First-principles data

Calculations on Co$_{3}$Ac$_{5}$NbO$_{13}$ [#4] (temperature: 300) with Boltzmann equation in PET-OMat, on a structure that the potential relaxed and DFT didn't yield a share of the lattice thermal conductivity that is tunnelling between modes at 300 K by the Boltzmann equation in a learned potential of 62.42 %, a share of the heat-carrying phonons' scattering that is by four-phonon collisions at 300 K by the Boltzmann equation in a learned potential of 9.5 %, a free path beyond which half of the heat is carried at 300 K by the Boltzmann equation in a learned potential of 4.2 nm, a lattice thermal conductivity along a at 300 K by the Boltzmann equation in a learned potential of 1.11 W/(m K), a lattice thermal conductivity along b at 300 K by the Boltzmann equation in a learned potential of 1.05 W/(m K) and a lattice thermal conductivity along c at 300 K by the Boltzmann equation in a learned potential of 0.95 W/(m K).